GW (G0W0@r2SCAN) run on trigonal CaCu₂S₂ in P3̄m1, no. 164 finished: quasiparticle renormalization factor Z at the VBM = 0.73, quasiparticle renormalization factor Z at the CBM = 0.80
GW (G0W0@r2SCAN) run on monoclinic AgGaTeSe in Cc, no. 9 finished: quasiparticle renormalization factor Z at the VBM = 0.76, quasiparticle renormalization factor Z at the CBM = 0.78
GW (G0W0@r2SCAN) run on AgIn2PSe2 in I-4m2 finished: quasiparticle renormalization factor Z at the VBM = 0.72, quasiparticle renormalization factor Z at the CBM = 0.75
GW (G0W0@r2SCAN) run on monoclinic Cu₂CdSiTeSe₃ in Cm, no. 8 finished: quasiparticle renormalization factor Z at the VBM = 0.71, quasiparticle renormalization factor Z at the CBM = 0.77
GW (G0W0@r2SCAN) run on rhombohedral Zn₃InAlO₆ in R3m, no. 160 finished: quasiparticle renormalization factor Z at the VBM = 0.77, quasiparticle renormalization factor Z at the CBM = 0.84
GW (G0W0@r2SCAN) run on tetragonal CuGaCl₄ in P4̄2c, no. 112 finished: quasiparticle renormalization factor Z at the VBM = 0.70, quasiparticle renormalization factor Z at the CBM = 0.82
GW (G0W0@r2SCAN) run on monoclinic Cu₂CdGeTeS₃ in Cm, no. 8 finished: quasiparticle renormalization factor Z at the VBM = 0.69, quasiparticle renormalization factor Z at the CBM = 0.75
GW (G0W0@r2SCAN) run on monoclinic Lu₂Hf₂O₇ in C2/m, no. 12 finished: quasiparticle renormalization factor Z at the VBM = 0.78, quasiparticle renormalization factor Z at the CBM = 0.86
GW (G0W0@r2SCAN) run on stannite-type Cu₂MgSnS₄ finished: quasiparticle renormalization factor Z at the VBM = 0.68, quasiparticle renormalization factor Z at the CBM = 0.75
GW (G0W0@r2SCAN) run on rhombohedral YCu₃S₃ in R3̄, no. 148 finished: quasiparticle renormalization factor Z at the VBM = 0.73, quasiparticle renormalization factor Z at the CBM = 0.77
GW (G0W0@HSE06) run on cubic In₈SbAs₇ in F4̄3m, no. 216 finished: quasiparticle renormalization factor Z at the VBM = 0.75, quasiparticle renormalization factor Z at the CBM = 0.77
GW (G0W0@r2SCAN) run on monoclinic Rb₂PaF₇ in C2/c, no. 15 finished: quasiparticle renormalization factor Z at the VBM = 0.77, quasiparticle renormalization factor Z at the CBM = 0.75